Simulation summary

scalar-relativistic r²SCAN predicts that a pair of neutral N and V atoms in vacuum (lowest-energy electronic solution found, head-on encounter, energy as ECM) (remark: not checked against measurements; r2SCAN's free V atom has a configuration that isn't the lowest in CCSD(T)) has a distance of closest approach (at 1 eV) of 1.188 Å, a distance of closest approach (at 3 eV) of 1.147 Å, a distance of closest approach (at 10 eV) of 1.048 Å, a distance of closest approach (at 30 eV) of 0.904 Å and a distance of closest approach (at 100 eV) of 0.716 Å. r²SCAN-D4/SMD//B3LYP-D4 with no outer waters and a literature proton hydration energy predicts that the protolytic equilibrium [TaCl(OH)4(H2O)] ⇌ [TaOCl(OH)3(H2O)]⁻ + H⁺ in aqueous medium (remark: the same calculation in ωB97M-V/SMD missed its lab check; the method's mean absolute error on like measurements is 4.0 log units) has a pKa at 25 °C of 4.8.